Formula & System & Theory & Remark & Result \\
\hline
Si DB with three O nearest neighbours near the Si(001)/SiO$_{2}$ interface (model #4) & 3.3 Å into the amorphous SiO2 from interface 1, total charge 0, reaction: Si• + H2 → Si-H + H & r2SCAN+rVV10 & one path at one site in one model; the same calculation in HSE06 missed its lab check & energy of the initial state with respect to the neutral dangling bond plus free H$_{2}$ -0.02 eV; ΔE$_{TS}$ vs. DB⁰ + H$_{2}$(g) 0.49 eV; reaction energy from isolated reactants to isolated products 0.41 eV \\
dangling bond of N3≡Ga• type near the GaN(1$\bar{1}$00)/Si$_{3}$N$_{4}$ interface & 0.7 Å into the GaN from interface 1, total charge 0, reaction: Ga• + H2 → Ga-H + H & HISS & one path at one site in one model; not checked against measurements & energy of the initial state with respect to the neutral dangling bond plus free H$_{2}$ 0.51 eV; reaction energy from isolated reactants to isolated products 1.37 eV \\
Ge•(Si₂Ge) dangling bond near the relaxed Si$_{0.75}$Ge$_{0.25}$(001)/SiO$_{2}$ boundary & 1.4 Å into the Si0.75Ge0.25 from interface 1, total charge 0, reaction: Ge• + H2 → Ge-H + H & DFT (r2SCAN) & one path at one site in one model; the released atom ends up bonded, not free; the reactants have a lower arrangement; the same calculation in HSE06 missed its lab check & energy of the initial state with respect to the neutral dangling bond plus free H$_{2}$ 0.26 eV \\
Si dangling bond back-bonded to two Si atoms and one O atom near the interface of a Si(001)/SiO$_{2}$/La-doped HfO$_{2}$ stack & 0.5 Å into the Si from interface 1, the upper (001) face of Si against SiO2, total charge 0, reaction: Si• + H2 → Si-H + H & RPBE & one path at one site in one model; the released atom ends up bonded, not free; may include a change elsewhere in the stack; the same calculation in HSE06 missed its lab check & energy of the initial state with respect to the neutral dangling bond plus free H$_{2}$ 0.15 eV; ΔE$_{TS}$ vs. DB⁰ + H$_{2}$(g) 1.19 eV; reaction energy from isolated reactants to isolated products 1.11 eV \\
silicon dangling bond with three oxygen back bonds near the interface between SiO$_{2}$ and the polar surfaces of 4H-SiC & 4.6 Å into the amorphous SiO2 from interface 1, the Si face, (0001), of 4H-SiC against SiO2, total charge 0, reaction: Si• + H2 → Si-H + H & r2SCAN+rVV10 & one path at one site in one model; the same calculation in HSE06 missed its lab check & energy of the initial state with respect to the neutral dangling bond plus free H$_{2}$ -0.10 eV; ΔE$_{TS}$ vs. DB⁰ + H$_{2}$(g) 0.35 eV; E$_{FS}$ − E(DB⁰) − E(H$_{2}$, gas) 0.25 eV; reaction energy from isolated reactants to isolated products 0.39 eV \\
near-interface Al dangling bond with three N back bonds for Si$_{3}$N$_{4}$ on polar-oriented Al$_{0.25}$Ga$_{0.75}$N & 0.7 Å into the Al0.25Ga0.75N from interface 1, the metal face, (0001), of Al0.25Ga0.75N against Si3N4, total charge 0, reaction: Al• + H2 → Al-H + H & LC-ωPBE & one path at one site in one model; the H2 is bound to the site; the released atom ends up bonded, not free; not checked against measurements & energy of the initial state with respect to the neutral dangling bond plus free H$_{2}$ 0.61 eV; ΔE$_{TS}$ vs. DB⁰ + H$_{2}$(g) 1.10 eV; E$_{FS}$ − E(DB⁰) − E(H$_{2}$, gas) -0.17 eV; reaction energy from isolated reactants to isolated products 0.78 eV \\
O3≡Ge• dangling bond near the GeO$_{2}$/Ge(001) interface & 3.7 Å into the amorphous GeO2 from interface 2, total charge 0, reaction: Ge• + H2 → Ge-H + H & HISS & one path at one site in one model; not checked against measurements & energy of the initial state with respect to the neutral dangling bond plus free H$_{2}$ -0.02 eV; ΔE$_{TS}$ vs. DB⁰ + H$_{2}$(g) 1.08 eV; E$_{FS}$ − E(DB⁰) − E(H$_{2}$, gas) 0.83 eV; reaction energy from isolated reactants to isolated products 0.83 eV \\
C dangling bond (backed by three C) near the interface of SiO2 on diamond(111) & 0.7 Å into the diamond from interface 1, total charge 0, reaction: C• + H2 → C-H + H & DFT (r2SCAN) & one path at one site in one model; not checked against measurements & energy of the initial state with respect to the neutral dangling bond plus free H$_{2}$ -0.01 eV; ΔE$_{TS}$ vs. DB⁰ + H$_{2}$(g) 0.59 eV; E$_{FS}$ − E(DB⁰) − E(H$_{2}$, gas) 0.13 eV; reaction energy from isolated reactants to isolated products 0.22 eV \\